Computed values

1. orthorhombic AsGa2InSb2 [Imm2], +4.5% uniaxial strain along [001], other dimensions held: N12 wavenumber of the lowest-lying optical phonon at the Brillouin zone centre (negative if imaginary) 49.64 1/cm
2. orthorhombic PtRh3 [Cmmm], on the lattice of PtPd3: optPBE-vdW wavenumber of the lowest-lying optical phonon at the Brillouin zone centre (negative if imaginary) 100.5 1/cm
3. tetragonal Hg4S5Zn [I-4m2]: SevenNet-0 (machine-learned potential) wavenumber of the lowest-lying optical phonon at the Brillouin zone centre (negative if imaginary) 18.63 1/cm
4. orthorhombic B2Co2MnNi [Fmm2], +0.75% shear strain between [001] and [100]: r2SCAN wavenumber of the lowest-lying optical phonon at the Brillouin zone centre (negative if imaginary) 144.1 1/cm